Simulation summary

- B4P2AsSb [Pmm2, orthorhombic]: GFN1-xTB (tight binding) directionally averaged hole effective mass (harmonic mean) 0.213 m₀, G_Hill 115.9 GPa, Hill-averaged Young's modulus 275.3 GPa, polycrystalline Poisson's ratio ν (Hill average) 0.188, empirical-model Hv 17.49 GPa
- CsHF2 [R-3m, rhombohedral]: r²SCAN+rVV10+SOC directionally averaged hole effective mass (harmonic mean) 3.486 m₀